Computed values

At the PET-OMAD-S (machine-learned potential) level, a (11-20)-oriented surface of rhombohedral Ca4N2ClI [R-3m] (7.4 Å thick film) shows a surface energy of 0.75 J/m2.
According to DFT-LDA, the (010) surface of Mn2Co3Al [Cmmm] (11.9 Å film) (remark: doubtful: it includes the strain energy of another functional's geometry) has a surface energy of 3.51 J/m2.
According to rev-vdW-DF2, the (001) surface of AuAg [Pmma] (10.0 Å film) (remark: doubtful: it includes the strain energy of another functional's geometry) has a surface energy of 1.04 J/m2.
At the MACE-MPA-0 (machine-learned potential) level, the (101) surface of Ti5Ga3 [I4/mcm] (4.4 Å film) shows a surface energy of 1.66 J/m2.
At the hybrid DFT (HSE06) level, a (11-20)-oriented surface of rhombohedral Cu3Al4 [R-3m] (5.6 Å thick film) (remark: doubtful: it includes the strain energy of another functional's geometry) shows a surface energy of 1.14 J/m2.
At the DFT (r2SCAN) level, a (0 0 1)-oriented surface of tetragonal Fe2Al [I4_1/amd] (11.2 Å thick film) shows a surface energy of 1.82 J/m2.
According to DFT (r2SCAN), the (10-10) surface of Nb4W3Mo2 [P-3m1] (3.9 Å film) has a surface energy of 3.11 J/m2.
According to DFT-LDA, a (1 0 0)-oriented surface of orthorhombic VCoNi2Si5 [Imm2] (5.7 Å thick film) (remark: doubtful: it includes the strain energy of another functional's geometry) has a surface energy of 2.10 J/m2.
According to DFT (PBEsol), a (11-20)-oriented surface of hexagonal ScAuIn [P-6m2] (9.3 Å thick film) has a surface energy of 1.31 J/m2.
According to PET-OMat-S (machine-learned potential), a (1 0 1)-oriented surface of tetragonal La2PdGa10 [I4/mmm] (12.9 Å thick film) has a surface energy of 0.73 J/m2.
According to hybrid DFT (HSE06), the (11-20) surface of Al3B2As5 [R3m] (3.7 Å film) has a surface energy of 0.47 J/m2.
According to r2SCAN+rVV10, a (10-11)-oriented surface of omega-Ti (6.8 Å thick film) has a surface energy of 2.41 J/m2. In the lab, Ti (P63/mmc) shows a mean surface energy of 1.7 J/m².
At the HSE12s level, a (11-20)-oriented surface of rhombohedral Pd2NiAu [R-3m] (4.1 Å thick film) (remark: doubtful: it includes the strain energy of another functional's geometry) shows a surface energy of 1.56 J/m2.
At the hybrid DFT (HSE06) level, a (1 0 1)-oriented surface of tetragonal Ti3Ru2Pt [P4/mmm] (8.8 Å thick film) (remark: doubtful: it includes the strain energy of another functional's geometry) shows a surface energy of 2.53 J/m2.
According to hybrid DFT (HSE06), a (11-20)-oriented surface of rhombohedral ordered PbS0.2Te0.8 [R-3m] (4.5 Å thick film) has a surface energy of 0.17 J/m2.
According to hybrid DFT (HSE06), a (1 1 0)-oriented surface of orthorhombic Ba6Mg2In [Fmmm] (11.2 Å thick film) (remark: doubtful: it includes the strain energy of another functional's geometry) has a surface energy of 0.39 J/m2.